Calculated properties

PBE gives HfO2 (space group P42/nmc) (+4.5% biaxial strain in the (001) plane, other dimensions held) a strain energy Es of 76.01 meV/atom and an average in-plane stress (σxx + σyy)/2 (tensile > 0) of 22.03 GPa. PBEsol gives intermetallic CoNi3 (space group No. 139) (+3% uniaxial strain along [001]) an electronic density of states near the Fermi level (within about 0.2 eV) of 1.255 states/eV per atom, a mean Fermi velocity ⟨vF⟩ of 2.652 10⁵ m/s, a near-EF spin polarization of -73.68 %, a maximum site-projected spin moment of 1.739 μ_B, a strain energy Es of 5.545 meV/atom and a stress along the uniaxial loading direction (positive for tension) of 6.121 GPa. Experiment gives unstrained CoNi3 (Fm-3m) an ordered moment of 1.9 μB (for Co, neutron diffraction).